Computed values

## Mo6Ni6C (molybdenum nickel carbide) (space group No. 227)
r2SCAN meta-GGA results
vibrational free energy at 50 K: 43 meV atom⁻¹
vibrational free energy at 100 K: 41 meV atom⁻¹
vibrational free energy at 200 K: 27 meV atom⁻¹
vibrational free energy at 298 K: 5 meV atom⁻¹
vibrational free energy at 600 K: -107 meV atom⁻¹
vibrational free energy at 1000 K: -312 meV atom⁻¹

## SrAg2SnSe2S2 (space group C2)
r2SCAN+rVV10 results
vibrational free energy at 50 K: 24 meV atom⁻¹
vibrational free energy at 100 K: 16 meV atom⁻¹
vibrational free energy at 200 K: -11 meV atom⁻¹
vibrational free energy at 298 K: -49 meV atom⁻¹
vibrational free energy at 600 K: -211 meV atom⁻¹
vibrational free energy at 1000 K: -484 meV atom⁻¹

## Zn2Fe(PO4)2 (space group No. 2)
r2SCAN+U results
vibrational free energy at 50 K: 85 meV atom⁻¹
vibrational free energy at 100 K: 83 meV atom⁻¹
vibrational free energy at 200 K: 74 meV atom⁻¹
vibrational free energy at 298 K: 58 meV atom⁻¹
vibrational free energy at 600 K: -22 meV atom⁻¹
vibrational free energy at 1000 K: -181 meV atom⁻¹

## AlGeSe (space group No. 166)
r2SCAN+rVV10 results
vibrational free energy at 50 K: 38 meV atom⁻¹
vibrational free energy at 100 K: 35 meV atom⁻¹
vibrational free energy at 200 K: 17 meV atom⁻¹
vibrational free energy at 298 K: -10 meV atom⁻¹
vibrational free energy at 600 K: -134 meV atom⁻¹
vibrational free energy at 1000 K: -358 meV atom⁻¹